First-principles data

W4AlC2As (space group P-6m2)
functional: DFT (PBEsol)
lowest optical phonon frequency at Γ (imaginary shown as negative): 27.77 cm-1